r²SCAN+rVV10 gives GaMe3 adsorbed on Si(111), with one H on each top Si atom (coverage 0.87 per nm², intact) a length of the shortest adsorbate-to-surface Ga-H bond of 2.17 Å.